First-principles data

According to r2SCAN on HSE06 geometries, La on Zr's site next to a vacancy of O in monoclinic ZrO2 [P21/c] (charge 0, spin 1/2, on the O site with 3 Zr at a mean 2.09 Å, about C1 symmetry) has a net spin on all the La atoms of 0.19 electrons, a net spin on all the O atoms of 0.29 electrons and a net spin on all the Zr atoms of 0.52 electrons.
According to r2SCAN+rVV10, a single F atom on suspended graphene containing a double vacancy (remark: barely checked against measurements) has a binding energy (at its deepest site, against the free atom, positive if bound) of 2.64 eV, an energy relative to ½ F2 (at its deepest site) of -1.80 eV and an energy relative to an adatom on the pristine sheet (at its deepest site) of -1.13 eV.
According to GGA-PBEsol, the band of the rock of CH3 bonded to N (mixed with the antisymmetric N-C stretch of CH3 bonded to N; the 2nd highest in wavenumber of 4 such; 2 modes per cell) at the reacting site before the step O-H* + O-SiMe2(NMe2)* → (O)2SiMe2* + HNMe2 (earlier: SiMe2(NMe2)2 binds at O-H and loses NMe2 as HNMe2) on OH-terminated amorphous SiO$_2$ (4.1 OH nm⁻²) (1.5 nm² per periodic cell) (remark: such values missed their lab check in r2SCAN+rVV10; one small patch, and a learned potential made the glass) has a harmonic wavenumber (intensity-weighted mean) of 1147 cm-1.
At the r2SCAN with HSE06 band edges level, Cr at the Al position (CrAl) in Al$_8$SbAs$_7$ [No. 216] (ordered-alloy host, Wyckoff position 16e, coordinated by 3 As and 1 Sb (mean bond length 2.49 Å)) (remark: unreliable, as a larger cell changes the relaxation energy greatly; this method missed its lab check on levels) shows a relaxation energy (hole capture at charge -1) of 0.13 eV and a mean phonon energy (hole capture at charge -1) of 33 meV.
At the PBEsol ΔSCF on r2SCAN+rVV10 geometries level, a Si atom (bonded to 3 Cl and Si; one of 2 alike) of intact adsorbed Si2Cl6 on bare AlN(10-10) (coverage 1.08 per nm²) (remark: its lab check passed, but had no case like this; at best metastable, as a reacted form is lower; less sure, as electrons probably drifted into a level that the hole pulls down) shows a core-level Si 2p3/2 binding energy (from the vacuum level of the adsorbate-free surface, calibrated to one measured line) of 108.51 eV.
According to binary-encounter-Bethe (BEB) theory on G0W0 levels//ωB97X-D3(BJ), gaseous MnBr(CO) (name: bromo(carbonyl)manganese) (remark: not checked against measurements) has an electron-impact ionization rate coefficient (Maxwellian electrons, kT = 2 eV) of 4.9e-16 m³/s, an electron-impact ionization rate coefficient (Maxwellian electrons, kT = 3 eV) of 3.3e-15 m³/s, an electron-impact ionization rate coefficient (Maxwellian electrons, kT = 5 eV) of 1.8e-14 m³/s and an electron-impact ionization rate coefficient (Maxwellian electrons, kT = 10 eV) of 8.3e-14 m³/s.
At the LAK on r2SCAN geometries level, an O atom (bonded to 1 Ga and 3 Zn; 3.44 Å from the defect) at interstitial H (charge -1; as a hydroxyl; nearest metals Zn at 2.4 Å, Zn at 2.5 Å, In at 2.7 Å, In at 2.9 Å and In at 3.0 Å) in amorphous 2:1:2 indium-gallium-zinc oxide (remark: such values missed their lab check; a learned potential made the glass; it may ionize in a larger cell; metals trap two of the electrons, and in HSE06 such forms are almost never as stable as charge +1; includes a lasting rearrangement of the glass; the sign means little, as η is near 1) shows a quadrupole coupling C_Q of ¹⁷O of 2.85 MHz.
According to TASK on r2SCAN geometries, MgZnO$_2$ (Pmc2₁) with 6.25% Nb substitution for Zn (1.3×10²¹ cm⁻³) (periodically doped ordered alloy, neutral impurities, r2SCAN cell parameters from before doping, excluding SOC) (remark: not checked against measurements) has a Fermi level above the conduction band edge of 0.957 eV.